DFT results

Crystal  Symmetry  System  Theory  Result
La1 Sc1 Te3  P3m1  cell parameters taken from LaAlTe<sub>3</sub>  MACE-MPA-0+D3(BJ) (machine-learned potential)  incompressibility 36 GPa
Ag2 Sc1  I4/mmm  cell parameters taken from ScCu<sub>2</sub>  revTPSS  mean density of states in a window of roughly ±0.2 eV centred on E<sub>F</sub> 0.321 states/eV per atom; average Fermi velocity 5.710 10⁵ m/s